At the r²SCAN level, Mo at the [1-210](20-21) STGB in hcp Ru (tilt axis [1-210], boundary plane (20-21)) (substituting for Ru 2.2 Å from the boundary plane, one solute atom per 0.72 nm²) (remark: this method missed its lab check) shows an energy change on moving the solute from a substitutional site in bulk Ru to the segregation site of -0.06 eV.